Simulation summary

Compound, Case, Functional, Remark, Isotropic ³¹P hyperfine coupling a [MHz], Axial ³¹P hyperfine coupling b (A∥ = a + 2b) [MHz]
GaP, "phosphorus vacancy next to magnesium at the gallium position, charge +1, spin 1/2, about C3v symmetry, nucleus: P with 4 Ga at 2.36 Å, 5.77 Å from the atom with the most spin, mean of 6 alike", r2SCAN on HSE06 geometries, this charge is never the stable one; the isotropic part lacks core polarization, 14.4, 1.43